Relaxed structures from a DFT study of these cases:
- MoO2Br2 adsorbed on a full inhibitor layer of bis(dimethylamino)dimethylsilane (bound by SiMe2(NMe2)2 → SiC4H12N* + C2H6N*; 1.3 per nm²) on bare W(110)
- the reaction [C2H6N]* + MoO2Br2 → Br* + [C2H6N]MoO2Br* at a full inhibitor layer of bis(dimethylamino)dimethylsilane (bound by SiMe2(NMe2)2 → SiC4H12N* + C2H6N*; 1.3 per nm²) on bare W(110)
- the reaction MoO2Br2 → MoO2Br* + Br* at a full inhibitor layer of bis(dimethylamino)dimethylsilane (bound by SiMe2(NMe2)2 → SiC4H12N* + C2H6N*; 1.3 per nm²) on bare W(110)
- MoO2Br2 adsorbed on a full inhibitor layer of bis(dimethylamino)dimethylsilane (bound by SiMe2(NMe2)2 → SiC4H12N* + C2H6N*; 1.3 per nm²), less one molecule per cell, on bare W(110)
- the reaction MoO2Br2 → MoO2Br* + Br* at a full inhibitor layer of bis(dimethylamino)dimethylsilane (bound by SiMe2(NMe2)2 → SiC4H12N* + C2H6N*; 1.3 per nm²), less one molecule per cell, on bare W(110)

They can include metastable forms and reference structures, such as a clean host or a free molecule. Learned potentials proposed many of the starting structures, and made any amorphous part.

A slab (Br2C12H36MoN4O2Si2W84), relaxed in r2SCAN+rVV10 with the first 42 atoms held:
143
Lattice="12.9382 0 0 -5.9863 11.47 0 0 0 25" pbc="T T F"
W 3.862 0.273 6
W 11.586 0.819 6
W 6.373 1.365 6
W 1.159 1.912 6
W 8.883 2.458 6
W 3.669 3.004 6
W -1.545 3.55 6
W 6.179 4.096 6
W 0.965 4.643 6
W 8.69 5.189 6
W 3.476 5.735 6
W -1.738 6.281 6
W 5.986 6.827 6
W 0.772 7.374 6
W 8.497 7.92 6
W 3.283 8.466 6
W -1.931 9.012 6
W 5.793 9.558 6
W 0.579 10.104 6
W -4.635 10.651 6
W 3.09 11.197 6
W 0 0 8.235
W 7.724 0.546 8.235
W 2.51 1.092 8.235
W 10.235 1.639 8.235
W 5.021 2.185 8.235
W -0.193 2.731 8.235
W 7.531 3.277 8.235
W 2.317 3.823 8.235
W 10.042 4.37 8.235
W 4.828 4.916 8.235
W -0.386 5.462 8.235
W 7.338 6.008 8.235
W 2.124 6.554 8.235
W -3.09 7.101 8.235
W 4.635 7.647 8.235
W -0.579 8.193 8.235
W 7.145 8.739 8.235
W 1.931 9.285 8.235
W -3.283 9.832 8.235
W 4.441 10.378 8.235
W -0.772 10.924 8.235
W 3.866 0.285 10.447
W -1.551 3.548 10.424
W 5.965 6.841 10.442
W 11.578 0.793 10.483
W 6.393 1.38 10.477
W 1.175 1.924 10.481
W 8.892 2.46 10.503
W 3.663 3.011 10.476
W 6.172 4.102 10.462
W 0.965 4.637 10.48
W 8.699 5.192 10.485
W 3.453 5.715 10.474
W -1.734 6.271 10.497
W 0.783 7.387 10.462
W 8.486 7.912 10.485
W 3.294 8.49 10.482
W -1.922 8.991 10.473
W 5.796 9.568 10.465
W 0.575 10.118 10.461
W -4.639 10.652 10.462
W 3.08 11.186 10.484
W 4.625 7.655 12.539
W -3.243 9.9 12.547
W 10.294 1.593 12.59
W 5.032 2.21 12.593
W -0.158 2.691 12.624
W -0.348 5.447 12.58
W 7.305 5.978 12.593
W 2.091 6.594 12.61
W -0.74 10.95 12.572
W 6.953 11.43 12.608
W 2.542 1.115 12.686
W 7.58 3.28 12.736
W 4.816 4.894 12.651
W -0.616 8.242 12.73
W 7.2 8.739 12.666
W 1.913 9.317 12.692
W 7.704 0.597 12.771
W 2.305 3.856 12.825
W 10.104 4.32 12.793
W -3.057 7.102 12.795
W 4.471 10.325 12.832
O 8.078 7.378 13.989
N 7.411 1.96 14.527
N -1.874 7.945 14.472
H 5.259 1.612 14.577
H -3.28 9.606 14.605
H 3.058 0.424 14.663
Mo 8.612 5.44 14.708
Si 1.109 2.303 14.83
O 10.248 4.498 14.752
Br 5.863 5.545 15.035
N 2.073 3.878 15.085
H -1.034 6.118 15.078
Si 2.858 9.315 15.083
N 4.558 10.095 15.075
C 6.119 1.936 15.217
H 9.369 2.419 15.227
H 0.159 4.731 15.198
H 1.488 5.909 15.237
C -2.498 9.058 15.189
C 2.316 0.905 15.348
H 5.626 8.261 15.269
H 9.769 0.534 15.404
H 6.61 9.727 15.401
H 11.52 0.435 15.476
C -1.247 7.094 15.5
C 8.354 2.32 15.599
H 3.972 3.161 15.62
C 1.163 4.923 15.577
H -1.769 9.791 15.55
H 1.706 0.08 15.721
H 5.913 2.905 15.676
H 3.58 6.931 15.669
C 5.641 9.278 15.653
C 4.608 11.397 15.746
H 1.554 11.306 15.85
H -0.317 7.552 15.857
H 6.098 1.168 16.003
H 8.073 3.291 16.043
C 3.199 3.804 16.021
H -3.087 8.673 16.032
H 2.933 1.285 16.167
H -0.944 2.852 16.23
H 3.616 4.797 16.179
C 3.089 7.774 16.153
H -1.925 6.932 16.343
C 1.79 10.332 16.263
H 8.316 1.593 16.419
C 0.006 2.337 16.384
H 0.847 9.788 16.368
H 2.094 7.456 16.47
H -0.193 1.322 16.722
H 1.12 4.926 16.673
H 5.55 9.235 16.745
H 4.552 11.285 16.837
H 2.863 3.423 16.995
H 3.648 8.021 17.06
H 0.547 2.839 17.193
Br 8.576 6.144 17.189
H 2.231 10.445 17.259

A slab (Br2C12H36MoN4O2Si2W84), relaxed in r2SCAN+rVV10 with the first 42 atoms held:
143
Lattice="12.9382 0 0 -5.9863 11.47 0 0 0 25" pbc="T T F"
W 3.862 0.273 6
W 11.586 0.819 6
W 6.373 1.365 6
W 1.159 1.912 6
W 8.883 2.458 6
W 3.669 3.004 6
W -1.545 3.55 6
W 6.179 4.096 6
W 0.965 4.643 6
W 8.69 5.189 6
W 3.476 5.735 6
W -1.738 6.281 6
W 5.986 6.827 6
W 0.772 7.374 6
W 8.497 7.92 6
W 3.283 8.466 6
W -1.931 9.012 6
W 5.793 9.558 6
W 0.579 10.104 6
W -4.635 10.651 6
W 3.09 11.197 6
W 0 0 8.235
W 7.724 0.546 8.235
W 2.51 1.092 8.235
W 10.235 1.639 8.235
W 5.021 2.185 8.235
W -0.193 2.731 8.235
W 7.531 3.277 8.235
W 2.317 3.823 8.235
W 10.042 4.37 8.235
W 4.828 4.916 8.235
W -0.386 5.462 8.235
W 7.338 6.008 8.235
W 2.124 6.554 8.235
W -3.09 7.101 8.235
W 4.635 7.647 8.235
W -0.579 8.193 8.235
W 7.145 8.739 8.235
W 1.931 9.285 8.235
W -3.283 9.832 8.235
W 4.441 10.378 8.235
W -0.772 10.924 8.235
W -1.539 3.546 10.447
W 3.873 0.268 10.45
W 11.578 0.796 10.465
W 6.358 1.395 10.455
W 1.157 1.927 10.462
W 8.873 2.453 10.472
W 3.663 2.999 10.48
W 6.187 4.116 10.498
W 0.971 4.64 10.461
W 8.684 5.192 10.494
W 3.473 5.719 10.477
W -1.734 6.29 10.469
W 5.992 6.849 10.49
W 0.794 7.386 10.46
W 8.476 7.9 10.507
W 3.295 8.49 10.49
W -1.934 9.005 10.461
W 5.799 9.554 10.47
W 0.583 10.109 10.477
W -4.646 10.635 10.472
W 3.079 11.187 10.476
W 2.495 1.097 12.63
W 10.232 1.633 12.587
W -0.186 2.699 12.586
W 10.113 4.39 12.585
W 4.81 4.938 12.601
W -0.341 5.444 12.581
W 2.121 6.55 12.581
W 4.616 7.645 12.604
W -3.296 9.858 12.598
W -0.798 10.939 12.585
W 6.96 11.45 12.61
W 7.725 0.575 12.652
W 5.034 2.206 12.679
W 7.509 3.271 12.708
W -3.002 7.087 12.699
W -0.619 8.224 12.674
W 7.189 8.709 12.733
W 1.876 9.294 12.73
W 4.446 10.384 12.739
W 2.304 3.816 12.813
W 7.399 5.997 12.836
H 9.961 3.892 14.505
N 7.827 4.463 14.457
O 7.368 7.463 14.487
N -1.794 7.747 14.452
H 1.499 8.369 14.64
H -1.008 5.819 14.836
H -3.019 9.492 14.793
Si 2.404 10.922 14.844
Si 3.006 2.027 14.927
H 5.618 2.2 14.988
N 4.235 10.718 14.971
H 10.49 1.357 15.084
N 2.291 3.732 15.079
C 9.155 4.446 15.078
H 0.319 2.943 15.222
H 5.869 4.577 15.215
H 4.291 8.637 15.349
C -2.232 8.881 15.282
H 11.956 0.389 15.359
H 4.06 4.852 15.382
H 9.495 5.432 15.388
C -1.177 6.77 15.365
C 1.697 9.211 15.363
C 10.878 0.434 15.544
H -1.409 9.561 15.537
C 4.748 2.028 15.646
C 6.882 4.437 15.578
H 0.482 4.676 15.572
C 0.951 3.701 15.697
H 2.571 5.733 15.68
H 5.782 9.536 15.675
C 4.695 9.566 15.749
C 3.061 4.759 15.798
H -0.221 7.136 15.757
H 0.723 9.428 15.805
H 4.874 1.016 16.037
H 9.14 3.804 15.971
H 1.044 0.879 16.065
H 6.949 3.489 16.122
H 2.339 8.747 16.115
C 2.113 0.993 16.233
H -1.834 6.546 16.213
H -2.688 8.521 16.213
H -3.447 11.458 16.229
H 8.292 1.477 16.334
H 7.114 5.224 16.298
Mo 7.469 7.839 16.345
C 7.939 0.447 16.392
H 6.856 0.472 16.503
H 4.839 2.735 16.475
H 10.698 0.491 16.625
H 1.025 3.47 16.766
O 7.784 9.417 16.805
H 4.425 9.657 16.808
H 3.134 4.525 16.867
H 2.273 1.417 17.232
H 2.377 11.441 17.283
Br 5.476 6.998 17.569
Br 8.954 6.576 17.895

A slab (Br2C12H36MoN4O2Si2W84), relaxed in r2SCAN+rVV10 with the first 42 atoms held:
143
Lattice="12.9382 0 0 -5.9863 11.47 0 0 0 25" pbc="T T F"
W 3.862 0.273 6
W 11.586 0.819 6
W 6.373 1.365 6
W 1.159 1.912 6
W 8.883 2.458 6
W 3.669 3.004 6
W -1.545 3.55 6
W 6.179 4.096 6
W 0.965 4.643 6
W 8.69 5.189 6
W 3.476 5.735 6
W -1.738 6.281 6
W 5.986 6.827 6
W 0.772 7.374 6
W 8.497 7.92 6
W 3.283 8.466 6
W -1.931 9.012 6
W 5.793 9.558 6
W 0.579 10.104 6
W -4.635 10.651 6
W 3.09 11.197 6
W 0 0 8.235
W 7.724 0.546 8.235
W 2.51 1.092 8.235
W 10.235 1.639 8.235
W 5.021 2.185 8.235
W -0.193 2.731 8.235
W 7.531 3.277 8.235
W 2.317 3.823 8.235
W 10.042 4.37 8.235
W 4.828 4.916 8.235
W -0.386 5.462 8.235
W 7.338 6.008 8.235
W 2.124 6.554 8.235
W -3.09 7.101 8.235
W 4.635 7.647 8.235
W -0.579 8.193 8.235
W 7.145 8.739 8.235
W 1.931 9.285 8.235
W -3.283 9.832 8.235
W 4.441 10.378 8.235
W -0.772 10.924 8.235
W 3.856 0.278 10.466
W 11.574 0.795 10.477
W 6.396 1.375 10.461
W 1.156 1.918 10.486
W 8.876 2.444 10.475
W 3.669 3.003 10.47
W -1.535 3.541 10.45
W 6.187 4.11 10.49
W 0.969 4.645 10.461
W 8.689 5.198 10.485
W 3.475 5.727 10.472
W -1.734 6.293 10.47
W 5.992 6.839 10.466
W 0.785 7.382 10.455
W 8.483 7.915 10.498
W 3.301 8.48 10.46
W -1.938 9.002 10.466
W 5.798 9.558 10.49
W 0.557 10.112 10.457
W -4.638 10.652 10.501
W 3.08 11.186 10.485
W 10.232 1.629 12.594
W -0.195 2.681 12.611
W 10.097 4.354 12.574
W 4.807 4.932 12.612
W -0.349 5.451 12.568
W 2.119 6.601 12.6
W 4.642 7.659 12.6
W 1.879 9.281 12.627
W -3.307 9.86 12.639
W -0.829 10.916 12.576
W 7.676 0.606 12.688
W 2.564 1.165 12.702
W 5.013 2.241 12.665
W 7.505 3.312 12.713
W 2.287 3.866 12.748
W 7.43 6.015 12.73
W -3.016 7.074 12.713
W -0.594 8.221 12.692
W 7.134 8.673 12.69
W 6.945 11.465 12.668
W 4.387 10.39 12.783
O -4.982 10.031 14.069
N -1.674 7.516 14.443
H 1.801 0.432 14.461
N 7.684 4.639 14.453
H 9.864 4.652 14.629
H -0.895 5.513 14.637
H 7.353 1.374 14.802
Si 3.597 2.459 14.808
Si 2.342 10.341 14.872
N 2.305 3.782 15.019
H 5.651 4.589 15.016
H -2.567 9.347 14.982
N 4.162 10.619 15.01
H 9.959 1.251 15.084
H 0.583 2.533 15.129
C 2.541 0.804 15.227
C 8.927 4.607 15.23
C -1.056 6.443 15.228
H 11.594 0.646 15.406
H 3.74 5.308 15.389
C -1.921 8.579 15.425
H 3.36 0.14 15.497
C 7.498 0.486 15.459
C 6.635 4.618 15.484
H 2.058 5.824 15.476
H 4.366 8.567 15.461
H 5.868 9.463 15.461
C 10.538 0.451 15.572
H 0.343 4.215 15.638
C 1.041 3.378 15.659
C 2.748 5.004 15.717
H -0.106 6.768 15.664
H -0.998 9.091 15.714
C 4.822 9.519 15.739
H 6.494 0.2 15.78
H 8.986 3.689 15.828
H 8.996 5.481 15.888
H -1.721 6.115 16.039
H 1.991 1.177 16.099
H 6.734 3.722 16.104
H 6.707 5.507 16.12
H 2.25 8.198 16.209
Mo -4.7 10.409 16.153
H 8.053 0.866 16.323
H -2.399 8.179 16.319
C 1.914 9.226 16.345
H 5.322 1.843 16.53
C 4.441 2.483 16.512
Br 7.813 7.95 16.458
H 0.831 9.213 16.475
H 10.339 0.489 16.651
H 1.201 3.091 16.708
H 4.744 3.484 16.809
H 2.752 4.851 16.803
H 4.75 9.659 16.823
O 7.007 11.183 16.945
H 3.74 2.101 17.26
H 2.351 9.622 17.268
Br -2.937 10.383 17.952

A slab (Br2C12H36MoN4O2Si2W84), relaxed in r2SCAN+rVV10 with the first 42 atoms held:
143
Lattice="12.9382 0 0 -5.9863 11.47 0 0 0 25" pbc="T T F"
W 3.862 0.273 6
W 11.586 0.819 6
W 6.373 1.365 6
W 1.159 1.912 6
W 8.883 2.458 6
W 3.669 3.004 6
W -1.545 3.55 6
W 6.179 4.096 6
W 0.965 4.643 6
W 8.69 5.189 6
W 3.476 5.735 6
W -1.738 6.281 6
W 5.986 6.827 6
W 0.772 7.374 6
W 8.497 7.92 6
W 3.283 8.466 6
W -1.931 9.012 6
W 5.793 9.558 6
W 0.579 10.104 6
W -4.635 10.651 6
W 3.09 11.197 6
W 0 0 8.235
W 7.724 0.546 8.235
W 2.51 1.092 8.235
W 10.235 1.639 8.235
W 5.021 2.185 8.235
W -0.193 2.731 8.235
W 7.531 3.277 8.235
W 2.317 3.823 8.235
W 10.042 4.37 8.235
W 4.828 4.916 8.235
W -0.386 5.462 8.235
W 7.338 6.008 8.235
W 2.124 6.554 8.235
W -3.09 7.101 8.235
W 4.635 7.647 8.235
W -0.579 8.193 8.235
W 7.145 8.739 8.235
W 1.931 9.285 8.235
W -3.283 9.832 8.235
W 4.441 10.378 8.235
W -0.772 10.924 8.235
W 3.856 0.278 10.467
W 11.574 0.795 10.477
W 6.395 1.375 10.461
W 1.156 1.918 10.485
W 8.875 2.444 10.474
W 3.67 3.003 10.47
W -1.536 3.541 10.45
W 6.186 4.11 10.49
W 0.97 4.645 10.462
W 8.689 5.198 10.484
W 3.475 5.727 10.472
W -1.734 6.293 10.47
W 5.992 6.839 10.466
W 0.785 7.382 10.455
W 8.484 7.915 10.498
W 3.301 8.48 10.46
W -1.937 9.002 10.465
W 5.798 9.559 10.49
W 0.556 10.112 10.458
W -4.637 10.652 10.5
W 3.08 11.186 10.485
W 10.233 1.629 12.593
W -0.195 2.681 12.611
W 10.097 4.353 12.572
W 4.807 4.932 12.613
W -0.348 5.452 12.568
W 2.118 6.602 12.6
W 4.642 7.659 12.6
W 1.878 9.28 12.627
W -3.308 9.858 12.639
W -0.828 10.916 12.576
W 7.675 0.606 12.688
W 2.564 1.164 12.702
W 5.012 2.241 12.665
W 7.505 3.313 12.711
W 2.287 3.867 12.749
W 7.43 6.015 12.73
W -3.017 7.074 12.712
W -0.595 8.221 12.693
W 7.134 8.672 12.69
W 6.947 11.464 12.668
W 4.388 10.391 12.783
O -4.983 10.03 14.071
N -1.677 7.516 14.443
H 1.807 0.429 14.462
N 7.682 4.639 14.451
H 9.861 4.659 14.63
H -0.902 5.511 14.634
H 7.351 1.384 14.789
Si 3.595 2.458 14.81
Si 2.342 10.351 14.867
N 2.302 3.781 15.018
H 5.649 4.571 15.005
H -2.549 9.359 14.978
N 4.162 10.627 15.008
H 9.966 1.261 15.075
H 0.579 2.533 15.126
C 2.542 0.804 15.231
C 8.924 4.609 15.23
C -1.062 6.439 15.226
H 11.598 0.65 15.402
H 3.738 5.306 15.389
C -1.931 8.572 15.43
H 3.361 0.141 15.502
C 7.502 0.5 15.451
C 6.629 4.615 15.478
H 2.056 5.821 15.482
H 4.364 8.576 15.466
H 5.866 9.472 15.466
C 10.54 0.46 15.566
H 0.34 4.214 15.635
C 1.038 3.376 15.657
C 2.746 5.001 15.719
H -0.113 6.761 15.665
C 4.82 9.529 15.742
H 6.5 0.217 15.78
H 8.983 3.69 15.827
H -1.007 9.063 15.75
H 8.989 5.482 15.89
H -1.729 6.11 16.035
H 1.989 1.177 16.1
H 6.735 3.723 16.105
H 6.69 5.508 16.108
H 2.245 8.204 16.195
Mo -4.702 10.408 16.152
H 8.064 0.886 16.307
H -2.439 8.17 16.306
C 1.911 9.232 16.335
H 5.304 1.832 16.547
C 4.433 2.487 16.517
Br 7.797 7.952 16.466
H 0.828 9.221 16.463
H 10.339 0.502 16.644
H 1.196 3.089 16.706
H 4.751 3.486 16.806
H 2.753 4.845 16.805
H 4.746 9.673 16.825
O 7.007 11.185 16.944
H 3.722 2.125 17.265
H 2.348 9.624 17.259
Br -2.941 10.386 17.953

A slab (Br2C12H36MoN4O2Si2W84), relaxed in r2SCAN+rVV10 with the first 42 atoms held:
143
Lattice="12.9382 0 0 -5.9863 11.47 0 0 0 25" pbc="T T F"
W 3.862 0.273 6
W 11.586 0.819 6
W 6.373 1.365 6
W 1.159 1.912 6
W 8.883 2.458 6
W 3.669 3.004 6
W -1.545 3.55 6
W 6.179 4.096 6
W 0.965 4.643 6
W 8.69 5.189 6
W 3.476 5.735 6
W -1.738 6.281 6
W 5.986 6.827 6
W 0.772 7.374 6
W 8.497 7.92 6
W 3.283 8.466 6
W -1.931 9.012 6
W 5.793 9.558 6
W 0.579 10.104 6
W -4.635 10.651 6
W 3.09 11.197 6
W 0 0 8.235
W 7.724 0.546 8.235
W 2.51 1.092 8.235
W 10.235 1.639 8.235
W 5.021 2.185 8.235
W -0.193 2.731 8.235
W 7.531 3.277 8.235
W 2.317 3.823 8.235
W 10.042 4.37 8.235
W 4.828 4.916 8.235
W -0.386 5.462 8.235
W 7.338 6.008 8.235
W 2.124 6.554 8.235
W -3.09 7.101 8.235
W 4.635 7.647 8.235
W -0.579 8.193 8.235
W 7.145 8.739 8.235
W 1.931 9.285 8.235
W -3.283 9.832 8.235
W 4.441 10.378 8.235
W -0.772 10.924 8.235
W 3.874 0.275 10.43
W 0.763 7.387 10.444
W 11.575 0.789 10.474
W 6.366 1.378 10.476
W 1.154 1.937 10.462
W 8.882 2.437 10.473
W 3.662 3.002 10.514
W -1.539 3.552 10.451
W 6.203 4.097 10.465
W 0.976 4.638 10.507
W 8.699 5.197 10.504
W 3.471 5.73 10.47
W -1.729 6.283 10.49
W 6.004 6.845 10.482
W 8.482 7.889 10.497
W 3.301 8.485 10.464
W -1.943 8.997 10.47
W 5.781 9.55 10.47
W 0.572 10.118 10.462
W -4.651 10.629 10.468
W 3.073 11.187 10.48
W 2.492 1.008 12.614
W 10.21 1.613 12.589
W -0.232 2.643 12.597
W 10.138 4.376 12.591
W 4.86 5.005 12.58
W 2.134 6.662 12.587
W -3.288 9.837 12.592
W -0.814 10.962 12.557
W 6.951 11.415 12.607
W 7.682 0.598 12.72
W 4.933 2.245 12.706
W 7.52 3.269 12.658
W -0.296 5.394 12.659
W 4.611 7.651 12.688
W -0.6 8.239 12.681
W 7.162 8.715 12.671
W 1.898 9.314 12.652
W 7.405 5.94 12.811
W -2.991 7.101 12.757
W 4.419 10.379 12.793
W 2.268 3.72 12.991
O 4.093 3.721 14.045
O 1.397 5.357 14.021
N 7.764 4.344 14.489
N -1.73 7.778 14.487
H 9.941 4.681 14.585
Mo 3.486 5.772 14.553
H 7.406 1.477 14.684
H -0.186 2.176 14.651
H -2.687 9.693 14.76
H -0.976 5.844 14.94
Br 7.797 7.502 14.931
Si 2.442 10.446 14.864
H 10.184 1.374 15.004
N 4.261 10.716 15.043
Si 2.461 1.232 15.107
H 5.782 4.098 15.209
C 9.049 4.352 15.181
N 1.713 2.927 15.253
H -0.167 3.888 15.292
C -2.147 8.91 15.322
C 7.628 0.63 15.386
C 0.266 2.893 15.387
C -1.211 6.787 15.442
H 11.729 0.649 15.493
H 4.638 8.698 15.516
C 10.651 0.548 15.568
H 9.265 3.375 15.626
C 6.792 4.185 15.586
H 4.831 1.974 15.718
H 6.016 9.769 15.729
H 6.665 0.387 15.833
H -1.279 9.413 15.767
H -5.477 11.247 15.831
H -0.301 7.153 15.932
C 4.935 9.686 15.852
H 9.051 5.109 15.978
H 4.487 0.282 16.065
H 8.26 1.094 16.147
C 4.072 1.294 16.106
H -2.814 8.575 16.125
H 7.026 3.286 16.17
H -1.962 6.563 16.212
C 1.439 0.134 16.271
H 6.839 5.05 16.255
H 2.336 8.374 16.302
H 0.833 9.304 16.318
C 1.922 9.381 16.334
H -0.047 2.469 16.353
C 2.221 3.715 16.383
H 3.305 3.779 16.355
H 1.783 4.719 16.378
H -3.959 10.714 16.511
H 10.359 0.658 16.622
Br 4.385 6.462 16.789
H 4.678 9.794 16.913
H 1.215 0.631 17.222
H 3.9 1.532 17.162
H 1.945 3.249 17.339
H 2.215 9.85 17.28

A slab (Br2C12H36MoN4O2Si2W84), relaxed in r2SCAN+rVV10 with the first 42 atoms held:
143
Lattice="12.9382 0 0 -5.9863 11.47 0 0 0 25" pbc="T T F"
W 3.862 0.273 6
W 11.586 0.819 6
W 6.373 1.365 6
W 1.159 1.912 6
W 8.883 2.458 6
W 3.669 3.004 6
W -1.545 3.55 6
W 6.179 4.096 6
W 0.965 4.643 6
W 8.69 5.189 6
W 3.476 5.735 6
W -1.738 6.281 6
W 5.986 6.827 6
W 0.772 7.374 6
W 8.497 7.92 6
W 3.283 8.466 6
W -1.931 9.012 6
W 5.793 9.558 6
W 0.579 10.104 6
W -4.635 10.651 6
W 3.09 11.197 6
W 0 0 8.235
W 7.724 0.546 8.235
W 2.51 1.092 8.235
W 10.235 1.639 8.235
W 5.021 2.185 8.235
W -0.193 2.731 8.235
W 7.531 3.277 8.235
W 2.317 3.823 8.235
W 10.042 4.37 8.235
W 4.828 4.916 8.235
W -0.386 5.462 8.235
W 7.338 6.008 8.235
W 2.124 6.554 8.235
W -3.09 7.101 8.235
W 4.635 7.647 8.235
W -0.579 8.193 8.235
W 7.145 8.739 8.235
W 1.931 9.285 8.235
W -3.283 9.832 8.235
W 4.441 10.378 8.235
W -0.772 10.924 8.235
W -1.555 3.544 10.417
W 5.964 6.849 10.437
W 3.869 0.284 10.457
W 11.579 0.8 10.489
W 6.398 1.387 10.496
W 1.182 1.926 10.474
W 8.9 2.47 10.504
W 3.678 3.006 10.479
W 6.184 4.091 10.466
W 0.965 4.629 10.474
W 8.693 5.186 10.49
W 3.46 5.715 10.482
W -1.732 6.28 10.486
W 0.779 7.384 10.46
W 8.484 7.922 10.475
W 3.289 8.484 10.465
W -1.93 8.997 10.479
W 5.786 9.561 10.473
W 0.561 10.103 10.454
W -4.646 10.652 10.463
W 3.083 11.192 10.492
W 2.53 1.13 12.641
W 10.261 1.636 12.626
W 5.031 2.211 12.638
W -0.151 2.712 12.635
W 4.791 4.88 12.615
W -0.352 5.455 12.572
W 7.32 5.969 12.56
W 2.075 6.578 12.591
W 4.65 7.661 12.605
W -3.264 9.907 12.567
W -0.755 10.954 12.592
W 6.956 11.441 12.605
W 7.739 0.548 12.656
W 10.11 4.35 12.742
W -3.064 7.144 12.748
W -0.621 8.242 12.735
W 7.199 8.737 12.678
W 1.914 9.283 12.662
W 4.449 10.332 12.82
W 7.574 3.275 12.867
W 2.309 3.814 12.856
O 8.086 7.317 14.006
N -1.892 7.901 14.482
H -2.976 9.799 14.642
O 10.162 4.739 14.704
Mo 8.424 5.35 14.748
Br 5.119 6.26 14.86
H 9.806 1.039 14.969
Si 0.773 2.655 15.005
Si 2.655 9.834 15.034
H 2.456 0.711 15.131
N 7.609 3.433 15.116
H 5.532 3.623 15.099
N 2.163 3.908 15.115
H -1.011 6.07 15.056
N 4.408 10.495 15.06
H 7.312 0.551 15.217
H 0.756 5.483 15.152
C -2.499 8.995 15.249
H 2.441 5.991 15.33
H 11.515 0.769 15.373
C 10.501 0.404 15.532
C -1.317 7.012 15.507
H 0.846 0.249 15.645
C 1.709 5.223 15.6
H 5.325 8.658 15.598
H 6.396 10.053 15.599
C 1.572 1.066 15.689
H 3.703 2.57 15.674
H 9.589 2.867 15.682
C 6.308 3.276 15.77
H -1.746 9.526 15.845
C 5.386 9.711 15.841
C 1.523 11.128 15.826
H -3.287 8.611 15.907
H 0.557 10.621 15.92
H 6.134 2.216 15.983
C 3.217 3.468 16.045
H -0.448 7.494 15.969
C 8.589 2.882 16.094
H -0.993 4.038 16.191
H 3.949 4.263 16.162
H -2.051 6.772 16.285
H 3.329 7.706 16.271
H 8.278 1.882 16.381
C -0.358 3.186 16.432
C 2.642 8.538 16.407
H 1.63 8.131 16.477
H 10.245 0.489 16.598
H 1.886 1.174 16.732
H -1.015 2.358 16.704
H 6.269 3.839 16.711
H 1.6 5.227 16.692
H 1.841 11.444 16.825
H 5.211 9.842 16.915
H 2.782 3.267 17.031
H 8.592 3.507 16.993
Br 8.065 6.279 17.117
H 0.239 3.42 17.321
H 2.871 9.02 17.364

A slab (BrC10H30N3Si2W84), relaxed in r2SCAN+rVV10 with the first 42 atoms held:
130
Lattice="12.9382 0 0 -5.9863 11.47 0 0 0 25" pbc="T T F"
W 3.862 0.273 6
W 11.586 0.819 6
W 6.373 1.365 6
W 1.159 1.912 6
W 8.883 2.458 6
W 3.669 3.004 6
W -1.545 3.55 6
W 6.179 4.096 6
W 0.965 4.643 6
W 8.69 5.189 6
W 3.476 5.735 6
W -1.738 6.281 6
W 5.986 6.827 6
W 0.772 7.374 6
W 8.497 7.92 6
W 3.283 8.466 6
W -1.931 9.012 6
W 5.793 9.558 6
W 0.579 10.104 6
W -4.635 10.651 6
W 3.09 11.197 6
W 0 0 8.235
W 7.724 0.546 8.235
W 2.51 1.092 8.235
W 10.235 1.639 8.235
W 5.021 2.185 8.235
W -0.193 2.731 8.235
W 7.531 3.277 8.235
W 2.317 3.823 8.235
W 10.042 4.37 8.235
W 4.828 4.916 8.235
W -0.386 5.462 8.235
W 7.338 6.008 8.235
W 2.124 6.554 8.235
W -3.09 7.101 8.235
W 4.635 7.647 8.235
W -0.579 8.193 8.235
W 7.145 8.739 8.235
W 1.931 9.285 8.235
W -3.283 9.832 8.235
W 4.441 10.378 8.235
W -0.772 10.924 8.235
W -1.555 3.555 10.434
W 3.86 0.274 10.456
W 11.577 0.81 10.483
W 6.372 1.367 10.468
W 1.172 1.926 10.483
W 8.879 2.444 10.475
W 3.672 3.006 10.478
W 6.192 4.108 10.473
W 0.962 4.633 10.479
W 8.709 5.204 10.46
W 3.471 5.721 10.485
W -1.723 6.295 10.482
W 5.988 6.832 10.473
W 0.783 7.377 10.467
W 8.489 7.908 10.468
W 3.296 8.48 10.473
W -1.934 8.998 10.475
W 5.787 9.558 10.472
W 0.568 10.104 10.475
W -4.643 10.651 10.463
W 3.079 11.189 10.496
W 2.534 1.107 12.643
W 10.254 1.651 12.608
W 5.037 2.197 12.616
W 7.545 3.28 12.587
W 10.078 4.36 12.595
W 4.831 4.87 12.626
W -0.358 5.44 12.595
W 2.105 6.576 12.606
W 4.65 7.672 12.617
W 7.163 8.773 12.619
W 1.877 9.281 12.648
W -3.309 9.846 12.577
W -0.792 10.927 12.597
W 6.93 11.468 12.616
W 7.7 0.553 12.738
W -0.167 2.712 12.674
W 7.407 6.052 12.665
W -3.072 7.072 12.726
W -0.614 8.22 12.734
W 2.35 3.829 12.828
W 4.443 10.38 12.811
N -1.881 7.688 14.476
H 7.481 1.472 14.717
Br 5.738 6.184 14.758
H -2.755 9.632 14.776
Si 1.056 2.568 14.943
H -1.059 5.758 14.856
Si 2.447 10.427 14.861
H 2.667 0.519 14.961
N 2.443 3.825 15.082
N 4.275 10.562 15.087
H 10.37 1.214 15.184
H 4.007 2.414 15.329
H 1.108 5.447 15.335
C -2.406 8.753 15.345
C 7.692 0.628 15.423
C -1.43 6.637 15.402
H 2.824 5.86 15.471
H 4.416 8.502 15.524
H 11.861 0.355 15.566
C 1.87 0.968 15.585
H 1.109 0.19 15.688
C 10.776 0.327 15.683
H 4.437 4.081 15.722
C 2.068 5.103 15.713
H 5.936 9.396 15.658
C 3.644 3.336 15.784
C 4.858 9.441 15.846
H 6.729 0.41 15.888
H -3.246 8.384 15.944
H -2.261 6.279 16.024
H -1.624 9.136 16.016
H -0.629 7.012 16.054
H 2.157 8.26 16.128
H 8.36 1.082 16.158
H -0.637 3.954 16.211
H 0.744 9.309 16.222
C 1.835 9.294 16.253
C -0.067 3.046 16.399
H 2.325 1.139 16.567
H -0.78 2.246 16.593
H 10.526 0.377 16.753
H 3.416 3.154 16.843
H 2.01 5 16.804
H 4.681 9.574 16.92
H 2.161 9.658 17.234
H 0.535 3.182 17.305
